Crystal & Symmetry & Case & Functional & Result \\
\hline
barium gold vanadium selenide (BaAu$_2$VSe$_4$) & I222 & - & r²SCAN+rVV10 & average phonon frequency 124 cm-1; Debye temperature from the mean phonon frequency 238 K; largest phonon band gap 59 cm-1; energy of zero-point lattice vibrations 23.1 meV atom⁻¹; c$_v$ at 298 K 0.212 J g⁻¹ K⁻¹ \\
As2Se2S & C2/m & at 300 K & r²SCAN+rVV10 & median group velocity of heat-carrying phonons along the direction of lowest thermal conductivity 1.2 km s⁻¹; median phonon lifetime (heat-carrying modes, minimum-κ direction) 18 ps \\